Compound	Case	Theory	Remark	Result
a free-standing (011) film of 8 cation layers cut from polar orthorhombic (Pca21) ZrO2	polar axis c, with 1 × (OH⁻ added on the positive face and H⁺ added on the negative face) per 38 Å² cell	r²SCAN+rVV10	not checked against measurements	polar displacement at the film center normalized to the bulk value (along the bulk polar direction) 107 %; magnitude of the in-plane cation–anion polar displacement at the film center 0.218 Å; polar displacement of cations relative to anions at the film center, toward the positive surface 0.219 Å
5-cation-layer unsupported (110) slab of polar Pmn2_1 HfO2	indices for (a, b, c) = (3.4, 5.1, 3.8) Å, 2 H2O(ads) per 47 Å² on each side	r²SCAN+rVV10	not checked against measurements	polar displacement at the film center normalized to the bulk value (along the bulk polar direction) 91 %; magnitude of the in-plane cation–anion polar displacement at the film center 0.286 Å; magnitude of the out-of-plane cation–anion polar displacement at the film center 0.001 Å
free-standing (100) slab of polar orthorhombic (Pca21) Hf0.5Zr0.5O2 with 6 cation layers	c is the polar axis, cation planes alternate between Hf and Zr, 1×2 surface unit cell, nothing adsorbed	r²SCAN+rVV10	not checked against measurements	polar displacement at the film center normalized to the bulk value (along the bulk polar direction) 83 %; magnitude of the in-plane cation–anion polar displacement at the film center 0.240 Å; polar displacement of cations relative to anions at the film center, toward the positive surface 0.006 Å